{"compound": "Li(100) (Im3̄m)/CdUO₄(010) (Cmmm) stack", "method": "r2SCAN+rVV10", "shortest distance across [Å]": 1.91, "interface dipole [eV]": -1.85}
{"compound": "Sn(100) on Li₂O(111)", "method": "r2SCAN+rVV10", "remark": "this method failed a lab check: a work of adhesion's change between two substrates", "work of separation [J/m²]": 0.410, "work of adhesion (at most twice the metal's surface energy) [J/m²]": 0.406, "contact angle [degrees]": 108}
{"compound": "ZnS(110) (F4̄3m)/Cr₂O₃(011̄2) (R3̄c) stack", "method": "r2SCAN+rVV10", "work of separation [J/m²]": 0.584, "shortest distance across [Å]": 2.04, "interface dipole [eV]": 0.385}
{"compound": "CdGa2SnAs4", "space_group": "I-42m", "method": "r2SCAN", "net moment [μB/atom]": 0.0}
{"compound": "Ta₂Se₃(101̄) (P2₁/m) on top of AgTaF₆(001) (P4₂/mcm)", "method": "r2SCAN+rVV10 with HSE06 band edges", "remark": "this method failed a lab check: a barrier's change between two metals on one substrate", "electron barrier [eV]": 1.65, "hole barrier [eV]": 3.55}
{"compound": "P3121 BeF2(10-11) on Fm-3m CaTe(100)", "method": "r2SCAN+rVV10", "work of separation [J/m²]": 0.696, "shortest distance across [Å]": 2.18, "interface dipole [eV]": 1.44}
{"compound": "Fm-3m TiN(100) on I-42m Cu2ZnSiTe4(001)", "method": "r2SCAN+rVV10", "remark": "this method failed a lab check: work of separation", "work of separation [J/m²]": 0.934}
{"compound": "MgAl₂S₄/HfS₃ heterobilayer", "method": "r2SCAN+rVV10 with HSE06 band edges", "remark": "this method failed a lab check: barrier for holes", "hole barrier from the lower sheet into the upper [eV]": -0.635}
{"compound": "Nb(110) (Im3̄m)/KO(111) (Cmce) stack, coincidence cell 3", "method": "r2SCAN+rVV10", "shortest distance across [Å]": 3.50, "interface dipole [eV]": 2.60}
{"compound": "Fm-3m Ir(110) on Fm-3m Mg2Si(110), fit 2", "method": "r2SCAN+rVV10", "remark": "this method failed a lab check: work of separation", "work of separation [J/m²]": 4.03}
{"compound": "PrH₂(111) (Fm3̄m) on top of Bi₂O₂S(021) (Pnnm)", "method": "r2SCAN+rVV10 with HSE06 band edges", "remark": "this method failed a lab check: a barrier's change between two metals on one substrate; 4f levels left out", "electron barrier [eV]": -0.864, "hole barrier [eV]": 2.20}
{"compound": "Ti(0001) (P6₃/mmc)/Al₂O₃(100) (C2/m) stack", "method": "r2SCAN+rVV10", "shortest distance across [Å]": 2.08, "interface dipole [eV]": 1.92}
{"compound": "P63/mmc MgMoN2(10-12) on Fd-3m Ge(110), fit 2", "method": "r2SCAN+rVV10", "work of separation [J/m²]": 1.56, "shortest distance across [Å]": 1.84, "interface dipole [eV]": -0.244}
{"compound": "Bi₂Te₂Se/InSe heterobilayer", "method": "r2SCAN+rVV10 with HSE06 band edges", "remark": "this method failed a lab check: barrier for holes", "hole barrier from the lower sheet into the upper [eV]": -0.776}
{"compound": "Im-3m W(100) on Fm-3m TiC(100), fit 2", "method": "r2SCAN+rVV10", "work of separation [J/m²]": 5.98, "shortest distance across [Å]": 2.06, "contact potential [eV]": -0.270}
{"compound": "1L BiOCl on a Cu(110) electrode", "method": "r2SCAN+rVV10", "unrelaxed work of separation [J/m²]": 0.527, "spacing [Å]": 2.30, "work function of the contact [eV]": 4.46, "change of vacuum level on adding the sheet [eV]": -0.207}
{"compound": "Au3Hf on amorphous HfO2", "method": "r2SCAN", "remark": "a learned potential made the glass", "work function of the parted electrode [eV]": 4.04, "unrelaxed work of separation [J/m²]": 2.44}
{"compound": "TaB₂(101̄1) (P6/mmm)/GaPO₄(0001) (P3₁21) stack", "method": "r2SCAN+rVV10", "shortest distance across [Å]": 2.03}
{"compound": "Zr₃AlN(001) (Cmcm)/Ti₄O₅(101) (I4/m) stack", "method": "r2SCAN+rVV10", "work of separation [J/m²]": 2.90, "shortest distance across [Å]": 2.08, "contact potential [eV]": 0.466}
{"compound": "Ga₂O₃(011̄2) (R3̄c)/AlGa₃N₄(010) (Cm) [wurtzite (11-20)] stack", "method": "r2SCAN+rVV10", "work of separation [J/m²]": 3.25, "shortest distance across [Å]": 1.80, "interface dipole [eV]": 0.199}
{"compound": "Pt(110) (Fm3̄m)/PbTiO₃(110) (Pm3̄m) stack, coincidence cell 4", "method": "r2SCAN+rVV10", "remark": "this method failed a lab check: work of separation", "work of separation [J/m²]": 1.50}
{"compound": "PdCoO₂(011̄2) (R3̄m)/W(110) (Im3̄m) stack", "method": "r2SCAN+rVV10", "work of separation [J/m²]": 3.81, "shortest distance across [Å]": 1.98, "contact potential [eV]": -0.0176}
{"compound": "ordered Mg₀.₅Hg₀.₅Se(1 0 1) surface", "space_group": "I4̄2d", "method": "r2SCAN", "surface energy [J/m2]": 0.4}
{"compound": "Ir(100) (Fm3̄m)/KNbO₃(010) (Amm2) stack", "method": "r2SCAN+rVV10", "shortest distance across [Å]": 2.08, "interface dipole [eV]": 1.45}